Computed values

BiCa$_2$O$_6$Sb in R-3, rhombohedral
functional: DFT (PBEsol)
conduction-band effective mass: 0.60 mₑ

BeMgSe$_5$Zn$_3$ in Imm2, orthorhombic
functional: r2SCAN meta-GGA
conduction-band effective mass: 0.17 mₑ

Be$_4$Mg$_3$STe$_6$ in R3m, rhombohedral
functional: r2SCAN meta-GGA
conduction-band effective mass: 0.41 mₑ

BaCdAsF in P4/nmm, +0.75% uniaxial strain along [001]
functional: r2SCAN meta-GGA
conduction-band effective mass: 0.26 mₑ

C$_{10}$H$_9$BrClNO$_2$ in P2$_1$, monoclinic, at 4 GPa
functional: rVV10
conduction-band effective mass: 2.55 mₑ

Al$_2$CaO$_6$Zr in P4/mmm, tetragonal
functional: AM05
conduction-band effective mass: 0.59 mₑ

scheelite SrWO4 in I41/a, -1.5% uniaxial strain along [110]
functional: DFT (PBEsol)
remark: doubtful
conduction-band effective mass: 3.00 mₑ

C$_{12}$H$_8$N$_2$O$_4$ in P-1, triclinic, at 2 GPa
functional: r²SCAN+D3(BJ)
remark: doubtful
conduction-band effective mass: 0.92 mₑ

Mn$_4$Si$_7$ in P-4c2, tetragonal, +1.6% uniaxial strain along [001], other dimensions held
functional: LAK
conduction-band effective mass: 1.76 mₑ

Ba2TaNbO7 in Amm2
functional: r2SCAN meta-GGA
conduction-band effective mass: 0.96 mₑ

C$_6$H$_{16}$Al$_2$Cl$_4$N$_2$ in P-1, triclinic, at 0.5 GPa
functional: r²SCAN+D3(BJ)
conduction-band effective mass: 0.94 mₑ

Cd$_2$SSe$_2$TeZn$_2$ in Amm2, orthorhombic
functional: HSE06 hybrid DFT
conduction-band effective mass: 0.14 mₑ

C10O10Mn2 in C2/c, on the lattice of C10O10Tc2
functional: vdW-DF2
remark: doubtful
conduction-band effective mass: 6.26 mₑ

K2SrPbSn2O7 in P3
functional: WC
conduction-band effective mass: 0.85 mₑ

Cd$_5$SSe$_5$Zn in P3m1, trigonal
functional: LDA+U
conduction-band effective mass: 0.05 mₑ

H$_2$La$_2$STe in P-3m1, trigonal
functional: r2SCAN meta-GGA
conduction-band effective mass: 0.39 mₑ